Q: What does r²SCAN give for F at an asymmetric GB (Σ75, misorientation angle 52.2°, planes (3 -4 0)/(2 -11 10)) in Mo (bcc) (lowest-energy structure located, 5.37 solutes per nm²) (remark: the solute changed the boundary's structure; a lower structure may exist)?
A: The min. F-Mo interatomic distance, d_min is 2.05 angstrom, the average net Bader charge per F solute atom is -0.75 e and the average Voronoi volume per F solute atom is 12.9 Å3.